Calculated properties

Within DFT (PBEsol), Y2AuZn [Fm-3m] is found to have a density of states within about 0.2 eV of the Fermi energy of 0.716 states/eV per atom.
Within HISS, Pt3Pd2Zn4 [P-3m1] is found to have a density of states within about 0.2 eV of the Fermi energy of 0.203 states/eV per atom.
Within HISS, the (100) surface of CaRhSi [P4/nmm] (6.1 Å film) (remark: doubtful) is found to have a density of states within about 0.2 eV of the Fermi energy of 0.557 states/eV per atom.
the Sr8RhAu2(110) surface [C2/m] (7.6 Å film) was studied in rev-vdW-DF2, where its density of states within about 0.2 eV of the Fermi energy equals 0.609 states/eV per atom.
Within DFT-LDA, the Ni5Zn2As(100) surface [I4/mmm] (9.0 Å film) is found to have a density of states within about 0.2 eV of the Fermi energy of 0.856 states/eV per atom.
Within DFT (PBEsol), the (100) surface of Hf2TiN3 [P21/m] (5.4 Å film) is found to have a density of states within about 0.2 eV of the Fermi energy of 0.457 states/eV per atom.
Within r2SCAN meta-GGA, the H-phase Ti2AlN(10-10) surface (5.1 Å film) is found to have a density of states within about 0.2 eV of the Fermi energy of 0.757 states/eV per atom.
Within HSE06 hybrid DFT, the Ti3Sb(101) surface [I4/mcm] (11.6 Å film) is found to have a density of states within about 0.2 eV of the Fermi energy of 0.501 states/eV per atom.
Within r2SCAN meta-GGA, the LaIrAl2(110) surface [Cmcm] (7.8 Å film) is found to have a density of states within about 0.2 eV of the Fermi energy of 0.686 states/eV per atom.
The (001) surface of Co2Cu2Al [I4/mmm] (14.2 Å film) was studied in HSE06 hybrid DFT (remark: doubtful: the cells may be in different spin or electronic states, so their differences needn't come from the stated change), where its density of states within about 0.2 eV of the Fermi energy equals 0.246 states/eV per atom, its spin polarization near EF equals -1.68 % and its largest local spin magnetic moment μ_spin equals 1.684 μB.
the CaY2O2(100) surface [I4/mmm] (3.9 Å film) was studied in DFT-LDA (remark: doubtful), where its density of states within about 0.2 eV of the Fermi energy equals 0.907 states/eV per atom.
Within r2SCAN meta-GGA, the Ti6CN2O3(100) surface [C2/m] (19.1 Å film) is found to have a density of states within about 0.2 eV of the Fermi energy of 0.462 states/eV per atom.
The (110) surface of TiPt2Cu [P4/mmm] (11.4 Å film) was studied in DFT (PBEsol), where its density of states within about 0.2 eV of the Fermi energy equals 0.376 states/eV per atom.
Within DFT (PBEsol), the Ba3Au4Cu2(110) surface [C2/m] (8.5 Å film) is found to have a density of states within about 0.2 eV of the Fermi energy of 0.398 states/eV per atom.
Within r2SCAN meta-GGA, the BaPt2GeBi(100) surface [P21/m] (4.8 Å film) (remark: doubtful) is found to have a density of states within about 0.2 eV of the Fermi energy of 0.803 states/eV per atom.
The (110) surface of MgLaAgIn [F-43m] (5.1 Å film) was studied in r2SCAN+SOC, where its density of states within about 0.2 eV of the Fermi energy equals 0.993 states/eV per atom.
The (110) surface of tetragonal GeP [I4mm] (7.5 Å film) was studied in HSE06 hybrid DFT, where its density of states within about 0.2 eV of the Fermi energy equals 0.311 states/eV per atom.
Within DFT (PBEsol), Cr2AlB2 [Cmmm] is found to have a density of states within about 0.2 eV of the Fermi energy of 0.490 states/eV per atom.
the Sr2Pd4P3(100) surface [I-4m2] (6.3 Å film) was studied in HISS, where its density of states within about 0.2 eV of the Fermi energy equals 0.307 states/eV per atom.
Within WC, the (001) surface of Rh4Ni [Immm] (13.2 Å film) is found to have a density of states within about 0.2 eV of the Fermi energy of 1.741 states/eV per atom.
A free-standing 2D crystal of ZrSnSe4 [Pmn21] (1 layer) was studied in TM, where its density of states within about 0.2 eV of the Fermi energy equals 0.187 states/eV per atom.
Within HSE06 hybrid DFT, a (100) film of ScPd7Ge2 (about 8 Å thick (on the ordered crystal's own axes), with Ni for the outermost Pd) (remark: doubtful: the cells may differ in a second way, such as a distortion that only some of them made, so their differences needn't come from the stated change) is found to have a density of states within about 0.2 eV of the Fermi energy of 0.344 states/eV per atom.
The (001) surface of In2Se [Cmcm] (9.0 Å film) was studied in DFT-LDA, where its density of states within about 0.2 eV of the Fermi energy equals 0.336 states/eV per atom.
Within optPBE-vdW, AuCu3In [Imma] is found to have a density of states within about 0.2 eV of the Fermi energy of 0.290 states/eV per atom.
Within r2SCAN meta-GGA, the Ir8Cu(110) surface [I4/mmm] (11.4 Å film) is found to have a density of states within about 0.2 eV of the Fermi energy of 1.244 states/eV per atom.
Within DFT (PBEsol), the In2AlF6(010) surface [C2/m] (14.5 Å film) is found to have a density of states within about 0.2 eV of the Fermi energy of 0.060 states/eV per atom.
rock-salt YS was studied in r2SCAN+SOC, where its density of states within about 0.2 eV of the Fermi energy equals 0.439 states/eV per atom and its average electron speed at the Fermi level equals 9.020 10⁵ m/s.
Within SOGGA, a (001) film of TiPdP (about 11 Å thick (on the ordered crystal's own axes), with Zr for the outermost Ti) is found to have a density of states within about 0.2 eV of the Fermi energy of 0.739 states/eV per atom.
A (100) film of Ag4Zn5 (about 8 Å thick ({110} on the underlying cubic axes)) was studied in optPBE-vdW, where its density of states within about 0.2 eV of the Fermi energy equals 0.337 states/eV per atom.
Within DFT (PBEsol), the RhPd(11-20) surface [P3m1] (5.4 Å film) is found to have a density of states within about 0.2 eV of the Fermi energy of 1.901 states/eV per atom.
Within r2SCAN meta-GGA, MoAl2 [Cmcm] is found to have a density of states within about 0.2 eV of the Fermi energy of 0.272 states/eV per atom.
the Zr2PdH2(100) surface [I4/mmm] (4.7 Å film) was studied in DFT (PBEsol), where its density of states within about 0.2 eV of the Fermi energy equals 0.813 states/eV per atom.